NH$_2$/NH-terminated β-Si$_3$N$_4$(0001) (6.0 and 6.0 nm⁻², respectively), etch step (*N)2Si(OH)2 + H3PO4(g) → (*N)Si(OH)2(OPO(OH)2)···*NH (H3PO4 adding across the Si-N back bond; once the site has reacted with 1 H2O; the site also has a dative bond to *NH2), in-plane supercell area: 1.50 nm2 by HSE06-D3(BJ)//r2SCAN+rVV10 (remark: not checked against measurements) => reaction energy from the separated reactants to the product -0.76 eV
Ta(110) with 0.8 F per nm² on its terrace, etch step *TaF2 + *F → TaF3(g) (the Ta is an adatom, and takes F from the terrace), 1.23 nm² cell by rev-vdW-DF2//r2SCAN+rVV10 (remark: not checked against measurements; a structure isn't fully relaxed) => net reaction energy after product desorption 4.02 eV, E$_{des}$(product) 3.27 eV, E$_{des}$ (from the most stable adsorbed form found) 3.47 eV